DFT results

When Rb4IrO4 (C2/m) is calculated with PBEsol (remark: without LO-TO splitting), the top zone-centre optical mode is 695 cm^-1.